Computed values

Mn2Pt8Zn (C2/m) | r²SCAN | V/N 14.9 Å³ per atom
Ni6RuCu (P4/mmm) | r²SCAN | V/N 11.2 Å³ per atom
Ni2PdPtTe6 (R3) | r²SCAN | V/N 23.3 Å³ per atom
CsIn2TiBr6 (Cm) | r2SCAN+U+rVV10 | V/N 33.0 Å³ per atom
RbSr2SbO5 (Immm) | r²SCAN | V/N 16.1 Å³ per atom
PdPt3 (Cmmm) | r²SCAN | V/N 15.2 Å³ per atom
PdSnTe3 (P21/m) | r2SCAN+rVV10 | V/N 29.1 Å³ per atom
CuNbF6 (R-3) | r²SCAN | V/N 13.7 Å³ per atom
Mg3Pd2Ga7 (R-3m) | r²SCAN | V/N 17.4 Å³ per atom
La3Pd3Cu2 (Cmcm) | r²SCAN | V/N 22.4 Å³ per atom
CePmO2Te (I4mm) | r²SCAN | V/N 21.2 Å³ per atom
Ba4LaTiNb3O15 (P3m1) | r²SCAN | V/N 13.7 Å³ per atom
Cs3Bi3USe8 (R-3m) | r2SCAN+rVV10 | V/N 35.3 Å³ per atom
BaGa2SiO6 (C2/c) | r²SCAN | V/N 14.7 Å³ per atom
CsCeCrO4 (Imma) | r2SCAN+U | V/N 16.2 Å³ per atom
MgCu2Ga (P63/mmc) | r²SCAN | V/N 14.7 Å³ per atom
Mg2Ti5C3 (R-3m) | r²SCAN | V/N 14.4 Å³ per atom
Ba5Au2Sn (I4/mcm) | r²SCAN | V/N 39.5 Å³ per atom
HfTi3Bi2As2 (P3m1) | r²SCAN | V/N 20.6 Å³ per atom
V12Sn3Sb (Pmmm) | r²SCAN | V/N 15.4 Å³ per atom
Y(OH)2I (P21/m) | r2SCAN+rVV10 | V/N 14.2 Å³ per atom
Mg2CuAl3 (P63/mmc) | r²SCAN | V/N 16.8 Å³ per atom
RbNa2Te2 (P21/m) | r2SCAN+rVV10 | V/N 35.9 Å³ per atom
Li4MnNb2WO12 (P1) | r2SCAN+U | V/N 10.1 Å³ per atom